Simulation summary

## nickel at the [11̄0] tilt Σ11 (113) symmetric coincidence-site-lattice grain boundary in FCC Rh, optimal segregation site, A = 0.84 nm² per solute atom
r2SCAN meta-GGA results
d_min(Ni-Rh) at the Ni solute: 2.49 Å
Bader charge of the Ni solute: 0.25 e
Hirshfeld magnetic moment on the Ni solute atom: 0.83 μB
Voronoi polyhedral volume of the Ni solute atom: 13.7 Å^3